DFT results

* monoclinic HfO2, bromine replacing oxygen, on the O site with 3 Hf neighbours at a mean 2.08 Å, net spin 1 μB at charge 0 and 0 μB at charge -1: HISS (remark: such values missed their lab check) relaxation energy in charge state 0, from the equilibrium geometry of charge state -1 0.76 eV, Huang–Rhys factor S for relaxation in charge state 0 from the geometry of charge state -1 19, effective harmonic phonon energy of the q = 0 potential energy curve in the 0/-1 configuration coordinate diagram 31 meV, relaxation energy in charge state -1, from the equilibrium geometry of charge state 0 0.62 eV, Huang–Rhys factor S for relaxation in charge state -1 from the geometry of charge state 0 15, effective harmonic phonon energy of the q = -1 potential energy curve in the 0/-1 configuration coordinate diagram 29 meV